Computed values

trigonal Bi2SbSe3 (#164), neutral bismuth self-interstitial (Bi_i), vs. pure elements, 36 atoms/cell by DFT (LDA) (remark: doubtful: it includes the strain energy of another functional's geometry) => ΔEf 1.14 eV
triclinic Al3InB2P6 (#1), neutral missing phosphorus atom (V_P) (site 1 of 6), vs. pure elements, 24 atoms/cell by DFT (PBEsol) => ΔEf 3.34 eV
SnGe4SiN8 (I-4), neutral Si-on-Ge antisite, 28-atom cell, from the pure elements by hybrid DFT (HSE06) => ΔEf -2.36 eV
rhombohedral Zn3Cd2Te5 (#160), neutral zinc-on-tellurium antisite defect (Zn_Te) (site 4 of 5), vs. pure elements, 40 atoms/cell by AM05 (remark: doubtful: it includes the strain energy of another functional's geometry) => ΔEf 4.44 eV
monoclinic Fe2BaF8 (#5), neutral missing iron atom (V_Fe), vs. pure elements, 33 atoms/cell by DFT (PBEsol) (remark: doubtful) => ΔEf 6.49 eV
HfNi6Sn (P4/mmm), neutral Hf vacancy, 32-atom cell, from the pure elements by DFT (PBEsol) => ΔEf 4.96 eV
trigonal Ga3PdRh2Sc3 (#157), neutral palladium-on-scandium antisite defect (Pd_Sc), vs. pure elements, 27 atoms/cell by DFT (PBEsol) => ΔEf 1.19 eV
La2Ir4CoAs3 (P-4m2), neutral Ar interstitial, 30-atom cell, from the pure elements by PET-OMat-S (machine-learned potential) => ΔEf 6.32 eV